Relaxed structures from a DFT study of atomic H adsorbed on Al-terminated RuAl(100) precovered with 1.9 dmbd per nm²

They can include metastable forms and reference structures, such as a clean host or a free molecule. Learned potentials proposed many of the starting structures, and made any amorphous part.

A slab (Al72C18H31Ru54), relaxed in rev-vdW-DF2 with the first 72 atoms held:
175
Lattice="12.6974 0 0 0 12.6974 0 0 0 25" pbc="T T F"
Al 0 0 6
Al 4.233 0 6
Al 8.465 0 6
Al 2.116 2.116 6
Al 6.349 2.116 6
Al 10.581 2.116 6
Al 0 4.233 6
Al 4.233 4.233 6
Al 8.465 4.233 6
Al 2.116 6.349 6
Al 6.349 6.349 6
Al 10.581 6.349 6
Al 0 8.465 6
Al 4.233 8.465 6
Al 8.465 8.465 6
Al 2.116 10.581 6
Al 6.349 10.581 6
Al 10.581 10.581 6
Ru 2.116 0 7.496
Ru 6.349 0 7.496
Ru 10.581 0 7.496
Ru 0 2.116 7.496
Ru 4.233 2.116 7.496
Ru 8.465 2.116 7.496
Ru 2.116 4.233 7.496
Ru 6.349 4.233 7.496
Ru 10.581 4.233 7.496
Ru 0 6.349 7.496
Ru 4.233 6.349 7.496
Ru 8.465 6.349 7.496
Ru 2.116 8.465 7.496
Ru 6.349 8.465 7.496
Ru 10.581 8.465 7.496
Ru 0 10.581 7.496
Ru 4.233 10.581 7.496
Ru 8.465 10.581 7.496
Al 0 0 8.993
Al 4.233 0 8.993
Al 8.465 0 8.993
Al 2.116 2.116 8.993
Al 6.349 2.116 8.993
Al 10.581 2.116 8.993
Al 0 4.233 8.993
Al 4.233 4.233 8.993
Al 8.465 4.233 8.993
Al 2.116 6.349 8.993
Al 6.349 6.349 8.993
Al 10.581 6.349 8.993
Al 0 8.465 8.993
Al 4.233 8.465 8.993
Al 8.465 8.465 8.993
Al 2.116 10.581 8.993
Al 6.349 10.581 8.993
Al 10.581 10.581 8.993
Ru 2.116 0 10.489
Ru 6.349 0 10.489
Ru 10.581 0 10.489
Ru 0 2.116 10.489
Ru 4.233 2.116 10.489
Ru 8.465 2.116 10.489
Ru 2.116 4.233 10.489
Ru 6.349 4.233 10.489
Ru 10.581 4.233 10.489
Ru 0 6.349 10.489
Ru 4.233 6.349 10.489
Ru 8.465 6.349 10.489
Ru 2.116 8.465 10.489
Ru 6.349 8.465 10.489
Ru 10.581 8.465 10.489
Ru 0 10.581 10.489
Ru 4.233 10.581 10.489
Ru 8.465 10.581 10.489
Al 10.576 2.108 11.944
Al 8.45 0.016 11.967
Al 2.125 2.126 11.953
Al 6.345 2.118 11.964
Al 0.004 4.238 11.964
Al 4.229 4.239 11.983
Al 8.452 4.223 11.971
Al 2.118 6.344 11.963
Al 6.343 6.353 11.968
Al 10.582 6.361 11.963
Al 8.455 8.449 11.955
Al 0.002 8.462 11.961
Al 4.234 8.483 11.981
Al 2.133 10.581 11.979
Al 6.341 10.584 11.982
Al 10.604 10.566 11.966
Al 0.002 12.695 11.951
Al 4.24 12.682 11.983
Ru 8.497 10.589 13.447
Ru 0.003 2.15 13.495
Ru 4.23 2.095 13.528
Ru 8.458 2.124 13.525
Ru 10.573 4.239 13.467
Ru 8.478 6.311 13.503
Ru 12.676 6.316 13.52
Ru 4.23 6.384 13.545
Ru 2.135 8.478 13.508
Ru 6.314 8.494 13.547
Ru 10.582 8.463 13.534
Ru 12.684 10.579 13.542
Ru 2.13 12.693 13.495
Ru 6.34 12.687 13.536
Ru 10.568 12.665 13.492
Ru 2.075 4.236 13.56
Ru 6.373 4.236 13.555
Ru 4.275 10.591 13.592
Al 12.696 0.025 14.714
Al 10.581 2.102 14.694
Al 0.014 8.442 14.739
Al 8.45 8.453 14.699
Al 2.105 2.102 14.758
Al 6.35 2.095 14.769
Al 4.227 4.236 14.755
Al 2.094 6.368 14.76
Al 6.367 6.377 14.764
Al 10.568 6.324 14.876
Al 2.1 10.592 14.857
Al 8.472 12.684 14.857
Al 4.198 0.004 15.018
Al 8.521 4.222 15.005
Al 12.601 4.233 15.024
Al 6.512 10.615 15.003
Al 10.554 10.574 14.987
Al 4.193 8.494 15.051
H 4.391 10.617 15.221
C 12.024 4.31 17.02
C 8.942 4.358 17.022
C 3.928 9.079 17.041
C 10.189 10.723 17.025
C 7.15 10.798 16.978
C 3.864 12.234 17.022
H 6.309 0.636 17.233
H 11.491 3.363 17.212
C 2.728 9.945 17.232
H 7.703 9.861 17.167
C 2.692 11.342 17.22
C 8.017 12.002 17.219
H 1.428 0.397 17.314
H 11.219 0.415 17.316
H 9.438 3.412 17.291
C 9.797 5.532 17.307
C 11.188 5.508 17.301
H 8.059 6.821 17.341
H 4.862 9.584 17.321
H 9.653 9.797 17.284
C 9.406 11.936 17.299
H 0.305 6.632 17.443
H 1.581 8.144 17.362
H 0.553 9.594 17.42
H 0.505 11.573 17.419
H 4.786 11.761 17.38
H 3.718 0.476 17.581
H 9.759 1.385 17.628
H 7.992 4.424 17.579
H 11.563 7.662 17.616
H 11.148 10.742 17.568
H 7.818 1.453 17.697
H 0.229 4.323 17.655
H 9.571 7.688 17.711
H 3.83 8.174 17.665
C 1.525 9.178 17.724
H 6.325 10.818 17.708
C 1.449 12.062 17.699
C 10.224 0.405 17.791
C 7.266 0.506 17.761
C 9.043 6.732 17.832
C 11.981 6.671 17.845
H 7.016 0.335 18.825
H 1.532 9.136 18.83
H 1.465 12.13 18.803
H 10.391 0.299 18.879
H 8.848 6.598 18.912
H 12.063 6.591 18.945

A slab (Al72C18H31Ru54), relaxed in rev-vdW-DF2 with the first 72 atoms held:
175
Lattice="12.6974 0 0 0 12.6974 0 0 0 25" pbc="T T F"
Al 0 0 6
Al 4.233 0 6
Al 8.465 0 6
Al 2.116 2.116 6
Al 6.349 2.116 6
Al 10.581 2.116 6
Al 0 4.233 6
Al 4.233 4.233 6
Al 8.465 4.233 6
Al 2.116 6.349 6
Al 6.349 6.349 6
Al 10.581 6.349 6
Al 0 8.465 6
Al 4.233 8.465 6
Al 8.465 8.465 6
Al 2.116 10.581 6
Al 6.349 10.581 6
Al 10.581 10.581 6
Ru 2.116 0 7.496
Ru 6.349 0 7.496
Ru 10.581 0 7.496
Ru 0 2.116 7.496
Ru 4.233 2.116 7.496
Ru 8.465 2.116 7.496
Ru 2.116 4.233 7.496
Ru 6.349 4.233 7.496
Ru 10.581 4.233 7.496
Ru 0 6.349 7.496
Ru 4.233 6.349 7.496
Ru 8.465 6.349 7.496
Ru 2.116 8.465 7.496
Ru 6.349 8.465 7.496
Ru 10.581 8.465 7.496
Ru 0 10.581 7.496
Ru 4.233 10.581 7.496
Ru 8.465 10.581 7.496
Al 0 0 8.993
Al 4.233 0 8.993
Al 8.465 0 8.993
Al 2.116 2.116 8.993
Al 6.349 2.116 8.993
Al 10.581 2.116 8.993
Al 0 4.233 8.993
Al 4.233 4.233 8.993
Al 8.465 4.233 8.993
Al 2.116 6.349 8.993
Al 6.349 6.349 8.993
Al 10.581 6.349 8.993
Al 0 8.465 8.993
Al 4.233 8.465 8.993
Al 8.465 8.465 8.993
Al 2.116 10.581 8.993
Al 6.349 10.581 8.993
Al 10.581 10.581 8.993
Ru 2.116 0 10.489
Ru 6.349 0 10.489
Ru 10.581 0 10.489
Ru 0 2.116 10.489
Ru 4.233 2.116 10.489
Ru 8.465 2.116 10.489
Ru 2.116 4.233 10.489
Ru 6.349 4.233 10.489
Ru 10.581 4.233 10.489
Ru 0 6.349 10.489
Ru 4.233 6.349 10.489
Ru 8.465 6.349 10.489
Ru 2.116 8.465 10.489
Ru 6.349 8.465 10.489
Ru 10.581 8.465 10.489
Ru 0 10.581 10.489
Ru 4.233 10.581 10.489
Ru 8.465 10.581 10.489
Al 4.233 8.454 11.948
Al 4.233 0.016 11.962
Al 12.691 0.007 11.968
Al 2.107 2.103 11.957
Al 6.349 2.115 11.963
Al 10.579 2.116 11.97
Al 0.015 4.236 11.967
Al 4.254 4.216 11.971
Al 8.47 4.243 11.987
Al 6.354 6.346 11.957
Al 10.58 6.349 11.976
Al 2.099 6.363 11.971
Al 8.477 8.475 11.972
Al 12.687 8.464 11.973
Al 2.101 10.569 11.97
Al 6.352 10.584 11.963
Al 10.578 10.581 11.988
Al 8.468 12.692 11.966
Ru 10.58 0.042 13.546
Ru 4.233 2.114 13.54
Ru 8.489 2.134 13.505
Ru 12.652 2.168 13.545
Ru 2.141 4.238 13.459
Ru 6.344 4.23 13.541
Ru 10.634 4.238 13.506
Ru 4.219 6.316 13.487
Ru 12.67 6.318 13.531
Ru 8.485 6.375 13.505
Ru 10.549 8.426 13.547
Ru 2.11 8.469 13.532
Ru 6.383 8.499 13.499
Ru 0.023 10.584 13.546
Ru 4.222 10.587 13.458
Ru 8.42 10.565 13.545
Ru 2.129 12.662 13.5
Ru 6.327 12.664 13.513
Al 2.095 2.106 14.705
Al 6.37 2.094 14.741
Al 6.357 6.376 14.721
Al 4.258 8.45 14.689
Al 10.566 10.576 14.747
Al 0.017 0.033 14.758
Al 8.446 0.001 14.752
Al 12.675 8.438 14.76
Al 8.497 4.262 14.853
Al 2.116 6.332 14.861
Al 4.22 12.668 14.881
Al 10.551 2.206 15.043
Al 4.211 4.23 14.989
Al 0.12 4.268 15.031
Al 10.542 6.279 15.031
Al 8.458 8.478 15.046
Al 2.169 10.567 15.004
Al 6.261 10.572 15.019
H 8.424 8.558 16.669
C 10.318 2.736 17.037
C 3.852 4.396 17.028
C 0.817 4.461 16.988
C 10.203 5.837 17.032
C 5.668 10.649 17.009
C 2.587 10.722 17.015
H 1.376 3.527 17.173
C 9.095 3.554 17.24
C 9.03 4.947 17.226
C 1.677 5.67 17.21
H 12.646 6.979 17.241
H 5.128 9.704 17.187
H 1.728 0.5 17.329
H 11.237 3.268 17.311
H 3.319 3.471 17.293
C 3.067 5.609 17.292
H 7.747 6.684 17.333
H 4.883 6.786 17.32
H 3.074 9.776 17.3
C 3.453 11.893 17.29
C 4.845 11.851 17.291
H 7.998 1.721 17.355
H 6.932 3.147 17.409
H 6.843 5.136 17.392
H 11.12 5.373 17.412
H 6.671 0.256 17.452
H 10.041 6.796 17.548
H 5.241 1.304 17.601
H 10.26 1.813 17.638
H 4.813 4.422 17.565
H 1.46 7.826 17.644
H 3.415 7.76 17.587
H 6.576 10.643 17.634
H 1.638 10.804 17.572
H 3.249 1.353 17.698
C 7.912 2.753 17.718
H 0 4.482 17.726
C 7.771 5.644 17.694
C 0.923 6.873 17.745
C 5.645 0.309 17.839
C 2.712 0.402 17.819
C 3.879 6.783 17.775
H 7.91 2.709 18.824
H 7.768 5.693 18.8
H 0.704 6.726 18.819
H 5.71 0.232 18.94
H 2.515 0.269 18.898
H 4.027 6.698 18.867

A slab (Al72C18H31Ru54), relaxed in rev-vdW-DF2 with the first 72 atoms held:
175
Lattice="12.6974 0 0 0 12.6974 0 0 0 25" pbc="T T F"
Al 0 0 6
Al 4.233 0 6
Al 8.465 0 6
Al 2.116 2.116 6
Al 6.349 2.116 6
Al 10.581 2.116 6
Al 0 4.233 6
Al 4.233 4.233 6
Al 8.465 4.233 6
Al 2.116 6.349 6
Al 6.349 6.349 6
Al 10.581 6.349 6
Al 0 8.465 6
Al 4.233 8.465 6
Al 8.465 8.465 6
Al 2.116 10.581 6
Al 6.349 10.581 6
Al 10.581 10.581 6
Ru 2.116 0 7.496
Ru 6.349 0 7.496
Ru 10.581 0 7.496
Ru 0 2.116 7.496
Ru 4.233 2.116 7.496
Ru 8.465 2.116 7.496
Ru 2.116 4.233 7.496
Ru 6.349 4.233 7.496
Ru 10.581 4.233 7.496
Ru 0 6.349 7.496
Ru 4.233 6.349 7.496
Ru 8.465 6.349 7.496
Ru 2.116 8.465 7.496
Ru 6.349 8.465 7.496
Ru 10.581 8.465 7.496
Ru 0 10.581 7.496
Ru 4.233 10.581 7.496
Ru 8.465 10.581 7.496
Al 0 0 8.993
Al 4.233 0 8.993
Al 8.465 0 8.993
Al 2.116 2.116 8.993
Al 6.349 2.116 8.993
Al 10.581 2.116 8.993
Al 0 4.233 8.993
Al 4.233 4.233 8.993
Al 8.465 4.233 8.993
Al 2.116 6.349 8.993
Al 6.349 6.349 8.993
Al 10.581 6.349 8.993
Al 0 8.465 8.993
Al 4.233 8.465 8.993
Al 8.465 8.465 8.993
Al 2.116 10.581 8.993
Al 6.349 10.581 8.993
Al 10.581 10.581 8.993
Ru 2.116 0 10.489
Ru 6.349 0 10.489
Ru 10.581 0 10.489
Ru 0 2.116 10.489
Ru 4.233 2.116 10.489
Ru 8.465 2.116 10.489
Ru 2.116 4.233 10.489
Ru 6.349 4.233 10.489
Ru 10.581 4.233 10.489
Ru 0 6.349 10.489
Ru 4.233 6.349 10.489
Ru 8.465 6.349 10.489
Ru 2.116 8.465 10.489
Ru 6.349 8.465 10.489
Ru 10.581 8.465 10.489
Ru 0 10.581 10.489
Ru 4.233 10.581 10.489
Ru 8.465 10.581 10.489
Al 2.107 10.571 11.94
Al 4.238 0.006 11.951
Al 8.463 0.005 11.988
Al 2.115 2.131 11.959
Al 6.356 2.111 11.963
Al 10.574 2.121 11.97
Al 4.234 4.242 11.966
Al 8.462 4.233 11.969
Al 12.687 4.218 11.955
Al 2.151 6.333 11.981
Al 6.344 6.348 11.982
Al 10.596 6.352 11.959
Al 4.235 8.449 11.956
Al 8.467 8.468 11.971
Al 12.68 8.481 11.968
Al 6.364 10.59 11.952
Al 10.576 10.58 11.968
Al 12.682 12.688 11.97
Ru 0.015 6.358 13.45
Ru 2.106 0.007 13.465
Ru 0.013 2.081 13.501
Ru 4.212 2.062 13.502
Ru 2.113 4.225 13.543
Ru 6.376 4.245 13.507
Ru 10.531 4.283 13.546
Ru 8.536 6.358 13.506
Ru 2.099 8.439 13.499
Ru 10.556 8.432 13.538
Ru 6.371 8.461 13.497
Ru 8.464 10.549 13.54
Ru 4.236 10.634 13.472
Ru 12.691 10.588 13.522
Ru 6.309 0.002 13.563
Ru 10.605 0.002 13.558
Ru 8.464 2.161 13.556
Ru 4.228 6.347 13.669
Al 4.252 4.134 14.727
Al 12.671 4.221 14.697
Al 4.235 8.564 14.702
Al 2.116 10.573 14.692
Al 8.46 0.003 14.753
Al 6.33 2.137 14.762
Al 10.601 2.151 14.759
Al 6.451 6.359 14.844
Al 6.341 10.563 14.761
Al 10.584 10.552 14.765
Al 2.102 2.088 14.877
Al 12.692 8.454 14.856
Al 2.023 6.342 14.982
Al 10.705 6.38 15.034
Al 8.444 8.405 15.024
Al 0.056 12.689 15.005
Al 4.138 12.695 15.024
Al 8.438 4.325 15.052
H 4.252 6.345 15.334
C 0.478 0.138 17.02
C 3.562 0.061 17.02
C 8.166 4.88 17.042
C 1.733 6.511 17.022
C 11.398 6.557 16.996
C 8.12 7.983 17.037
H 11.966 5.625 17.171
C 6.955 5.728 17.229
C 6.93 7.123 17.232
C 12.249 7.769 17.233
H 10.529 9.088 17.238
H 3.018 11.816 17.202
C 1.347 1.305 17.303
C 2.738 1.265 17.306
H 12.323 2.614 17.335
H 5.777 3.943 17.255
H 9.088 5.393 17.342
H 1.214 5.586 17.317
C 0.94 7.722 17.3
H 2.737 8.923 17.291
H 5.682 8.887 17.285
H 0.963 11.886 17.297
H 4.745 7.378 17.434
H 9.029 7.495 17.402
H 4.57 2.36 17.487
H 4.78 5.403 17.47
H 2.703 6.551 17.542
H 12.228 0.219 17.579
H 3.143 3.414 17.611
H 8.072 3.961 17.647
H 7.993 8.938 17.573
H 1.272 9.87 17.641
H 4.464 0.058 17.657
H 1.146 3.463 17.708
C 5.754 4.947 17.699
H 10.582 6.561 17.736
C 5.695 7.864 17.695
H 12.031 9.917 17.705
C 0.607 2.514 17.828
C 1.752 8.895 17.787
C 11.486 8.966 17.769
C 3.538 2.418 17.86
H 5.801 4.813 18.796
H 5.716 7.961 18.796
H 11.234 8.796 18.833
H 0.407 2.382 18.908
H 1.943 8.781 18.87
H 3.588 2.348 18.962

A slab (Al72C18H31Ru54), relaxed in rev-vdW-DF2 with the first 72 atoms held:
175
Lattice="12.6974 0 0 0 12.6974 0 0 0 25" pbc="T T F"
Al 0 0 6
Al 4.233 0 6
Al 8.465 0 6
Al 2.116 2.116 6
Al 6.349 2.116 6
Al 10.581 2.116 6
Al 0 4.233 6
Al 4.233 4.233 6
Al 8.465 4.233 6
Al 2.116 6.349 6
Al 6.349 6.349 6
Al 10.581 6.349 6
Al 0 8.465 6
Al 4.233 8.465 6
Al 8.465 8.465 6
Al 2.116 10.581 6
Al 6.349 10.581 6
Al 10.581 10.581 6
Ru 2.116 0 7.496
Ru 6.349 0 7.496
Ru 10.581 0 7.496
Ru 0 2.116 7.496
Ru 4.233 2.116 7.496
Ru 8.465 2.116 7.496
Ru 2.116 4.233 7.496
Ru 6.349 4.233 7.496
Ru 10.581 4.233 7.496
Ru 0 6.349 7.496
Ru 4.233 6.349 7.496
Ru 8.465 6.349 7.496
Ru 2.116 8.465 7.496
Ru 6.349 8.465 7.496
Ru 10.581 8.465 7.496
Ru 0 10.581 7.496
Ru 4.233 10.581 7.496
Ru 8.465 10.581 7.496
Al 0 0 8.993
Al 4.233 0 8.993
Al 8.465 0 8.993
Al 2.116 2.116 8.993
Al 6.349 2.116 8.993
Al 10.581 2.116 8.993
Al 0 4.233 8.993
Al 4.233 4.233 8.993
Al 8.465 4.233 8.993
Al 2.116 6.349 8.993
Al 6.349 6.349 8.993
Al 10.581 6.349 8.993
Al 0 8.465 8.993
Al 4.233 8.465 8.993
Al 8.465 8.465 8.993
Al 2.116 10.581 8.993
Al 6.349 10.581 8.993
Al 10.581 10.581 8.993
Ru 2.116 0 10.489
Ru 6.349 0 10.489
Ru 10.581 0 10.489
Ru 0 2.116 10.489
Ru 4.233 2.116 10.489
Ru 8.465 2.116 10.489
Ru 2.116 4.233 10.489
Ru 6.349 4.233 10.489
Ru 10.581 4.233 10.489
Ru 0 6.349 10.489
Ru 4.233 6.349 10.489
Ru 8.465 6.349 10.489
Ru 2.116 8.465 10.489
Ru 6.349 8.465 10.489
Ru 10.581 8.465 10.489
Ru 0 10.581 10.489
Ru 4.233 10.581 10.489
Ru 8.465 10.581 10.489
Al 4.227 12.679 11.945
Al 8.473 0.013 11.953
Al 12.693 -0.001 11.966
Al 2.099 2.102 11.967
Al 6.357 2.118 11.963
Al 10.578 2.122 11.988
Al 8.469 4.226 11.966
Al 12.688 4.238 11.969
Al 4.235 4.253 11.954
Al 2.104 6.334 11.954
Al 6.35 6.346 11.961
Al 10.579 6.348 11.972
Al 0.012 8.465 11.965
Al 4.253 8.467 11.98
Al 8.47 8.459 11.973
Al 2.113 10.594 11.976
Al 6.338 10.579 11.954
Al 10.59 10.582 11.962
Ru 4.223 2.149 13.449
Ru 2.104 0.006 13.534
Ru 6.354 0.033 13.512
Ru 2.127 4.193 13.498
Ru 6.328 4.198 13.52
Ru 4.232 6.343 13.527
Ru 8.488 6.366 13.502
Ru 12.647 6.397 13.547
Ru 2.13 8.461 13.461
Ru 10.632 8.471 13.512
Ru 12.66 10.547 13.527
Ru 8.507 10.57 13.47
Ru 10.579 12.666 13.54
Ru 0.024 2.117 13.555
Ru 8.423 2.119 13.563
Ru 10.578 4.275 13.56
Ru 6.347 8.456 13.553
Ru 4.223 10.558 13.584
Al 4.227 0.069 14.682
Al 2.091 6.33 14.697
Al 6.367 6.321 14.738
Al 6.429 10.597 14.701
Al 10.576 2.118 14.753
Al 0.019 4.266 14.76
Al 8.443 4.258 14.763
Al 8.46 12.677 14.762
Al 12.695 12.667 14.768
Al 4.218 4.216 14.877
Al 8.501 8.474 14.85
Al 2.057 10.553 14.854
Al 2.167 2.11 15.008
Al 6.255 2.122 15.029
Al 10.547 6.445 15.05
Al 4.197 8.409 14.984
Al 0.106 8.491 15.031
Al 10.557 10.515 15.022
H 4.249 10.618 15.236
C 5.669 2.211 17.022
C 2.586 2.268 17.024
C 10.294 6.997 17.044
C 3.843 8.612 17.028
C 0.802 8.686 16.985
C 10.224 10.107 17.033
H 5.132 1.267 17.217
H 1.364 7.752 17.165
C 9.083 7.839 17.248
C 9.046 9.232 17.24
C 1.672 9.894 17.199
H 12.663 11.233 17.242
H 3.075 1.323 17.311
C 3.446 3.441 17.305
C 4.836 3.412 17.3
H 1.716 4.738 17.326
H 7.946 6.03 17.343
H 11.22 7.516 17.32
H 3.309 7.689 17.3
C 3.061 9.825 17.293
H 7.778 10.984 17.307
H 6.655 4.53 17.441
H 6.913 7.476 17.437
H 6.862 9.459 17.442
H 11.141 9.633 17.399
H 3.467 11.979 17.432
H 4.913 10.94 17.468
H 1.634 2.346 17.575
H 5.219 5.565 17.612
H 4.807 8.636 17.561
H 10.089 11.063 17.567
H 6.571 2.221 17.659
H 3.229 5.597 17.707
H 10.218 6.08 17.652
C 7.888 7.057 17.729
H -0.001 8.708 17.74
C 7.804 9.958 17.71
H 1.486 12.043 17.685
C 2.696 4.645 17.824
C 5.633 4.573 17.842
C 3.86 11.011 17.778
C 0.931 11.097 17.754
H 7.9 6.989 18.833
H 7.823 10.05 18.812
H 0.696 10.924 18.821
H 2.491 4.512 18.903
H 5.714 4.495 18.942
H 3.851 11.042 18.883

A slab (Al72C18H30Ru54), relaxed in rev-vdW-DF2 with the first 72 atoms held:
174
Lattice="12.6974 0 0 0 12.6974 0 0 0 25" pbc="T T F"
Al 0 0 6
Al 4.233 0 6
Al 8.465 0 6
Al 2.116 2.116 6
Al 6.349 2.116 6
Al 10.581 2.116 6
Al 0 4.233 6
Al 4.233 4.233 6
Al 8.465 4.233 6
Al 2.116 6.349 6
Al 6.349 6.349 6
Al 10.581 6.349 6
Al 0 8.465 6
Al 4.233 8.465 6
Al 8.465 8.465 6
Al 2.116 10.581 6
Al 6.349 10.581 6
Al 10.581 10.581 6
Ru 2.116 0 7.496
Ru 6.349 0 7.496
Ru 10.581 0 7.496
Ru 0 2.116 7.496
Ru 4.233 2.116 7.496
Ru 8.465 2.116 7.496
Ru 2.116 4.233 7.496
Ru 6.349 4.233 7.496
Ru 10.581 4.233 7.496
Ru 0 6.349 7.496
Ru 4.233 6.349 7.496
Ru 8.465 6.349 7.496
Ru 2.116 8.465 7.496
Ru 6.349 8.465 7.496
Ru 10.581 8.465 7.496
Ru 0 10.581 7.496
Ru 4.233 10.581 7.496
Ru 8.465 10.581 7.496
Al 0 0 8.993
Al 4.233 0 8.993
Al 8.465 0 8.993
Al 2.116 2.116 8.993
Al 6.349 2.116 8.993
Al 10.581 2.116 8.993
Al 0 4.233 8.993
Al 4.233 4.233 8.993
Al 8.465 4.233 8.993
Al 2.116 6.349 8.993
Al 6.349 6.349 8.993
Al 10.581 6.349 8.993
Al 0 8.465 8.993
Al 4.233 8.465 8.993
Al 8.465 8.465 8.993
Al 2.116 10.581 8.993
Al 6.349 10.581 8.993
Al 10.581 10.581 8.993
Ru 2.116 0 10.489
Ru 6.349 0 10.489
Ru 10.581 0 10.489
Ru 0 2.116 10.489
Ru 4.233 2.116 10.489
Ru 8.465 2.116 10.489
Ru 2.116 4.233 10.489
Ru 6.349 4.233 10.489
Ru 10.581 4.233 10.489
Ru 0 6.349 10.489
Ru 4.233 6.349 10.489
Ru 8.465 6.349 10.489
Ru 2.116 8.465 10.489
Ru 6.349 8.465 10.489
Ru 10.581 8.465 10.489
Ru 0 10.581 10.489
Ru 4.233 10.581 10.489
Ru 8.465 10.581 10.489
Al 10.576 2.107 11.944
Al 4.236 0.001 11.974
Al 8.448 0.014 11.97
Al 2.127 2.126 11.956
Al 6.343 2.114 11.968
Al 0.005 4.238 11.965
Al 4.229 4.238 11.988
Al 8.451 4.223 11.971
Al 2.12 6.343 11.966
Al 6.341 6.355 11.97
Al 10.583 6.362 11.963
Al 0 8.463 11.963
Al 4.231 8.467 11.972
Al 8.454 8.452 11.957
Al 2.123 10.581 11.977
Al 6.362 10.584 11.969
Al 10.603 10.566 11.972
Al 0.001 12.694 11.953
Ru 4.231 2.085 13.541
Ru 8.458 2.123 13.523
Ru 0.004 2.15 13.497
Ru 10.572 4.239 13.467
Ru 8.477 6.313 13.502
Ru 12.677 6.316 13.522
Ru 2.141 8.483 13.502
Ru 10.581 8.464 13.537
Ru 4.286 10.591 13.515
Ru 8.49 10.589 13.459
Ru 12.692 10.58 13.546
Ru 2.136 12.688 13.49
Ru 6.324 12.664 13.54
Ru 10.568 12.665 13.493
Ru 2.075 4.235 13.564
Ru 6.373 4.235 13.555
Ru 4.23 6.394 13.558
Ru 6.299 8.516 13.55
Al 0.003 0.023 14.714
Al 10.581 2.101 14.695
Al 0.018 8.444 14.739
Al 8.443 8.456 14.7
Al 2.107 2.095 14.762
Al 6.351 2.086 14.767
Al 4.228 4.236 14.754
Al 2.095 6.375 14.764
Al 6.368 6.383 14.761
Al 10.567 6.324 14.877
Al 2.148 10.593 14.852
Al 8.466 12.681 14.859
Al 8.521 4.223 15.005
Al 12.601 4.233 15.027
Al 6.473 10.614 15.035
Al 10.557 10.577 14.989
Al 4.204 12.632 15.023
Al 4.199 8.565 15.052
C 12.022 4.311 17.022
C 8.94 4.366 17.021
C 3.936 9.114 17.044
C 10.203 10.737 17.03
C 7.167 10.798 16.995
C 3.878 12.22 17.036
H 6.31 0.631 17.236
H 11.485 3.366 17.211
H 7.729 9.864 17.175
C 2.726 9.959 17.244
C 2.695 11.353 17.241
C 8.026 12.006 17.224
H 1.437 0.413 17.303
H 11.223 0.437 17.303
H 9.432 3.419 17.295
C 9.798 5.539 17.305
C 11.189 5.511 17.302
H 8.063 6.831 17.336
H 1.573 8.159 17.318
H 4.861 9.63 17.329
H 9.674 9.81 17.297
C 9.416 11.948 17.299
H 0.553 9.611 17.443
H 0.511 11.593 17.436
H 4.793 11.739 17.398
H 0.311 6.627 17.462
H 3.749 0.479 17.571
H 9.759 1.401 17.616
H 7.99 4.437 17.578
H 11.572 7.665 17.609
H 11.166 10.765 17.565
H 7.817 1.46 17.687
H 0.227 4.321 17.658
H 9.576 7.695 17.706
H 3.854 8.196 17.651
C 1.526 9.179 17.72
H 6.351 10.812 17.736
C 1.456 12.085 17.707
C 10.23 0.424 17.783
C 7.271 0.51 17.761
C 9.047 6.741 17.828
C 11.982 6.673 17.849
H 7.027 0.347 18.827
H 1.547 9.092 18.823
H 1.472 12.176 18.809
H 10.402 0.325 18.87
H 8.85 6.609 18.908
H 12.047 6.6 18.951
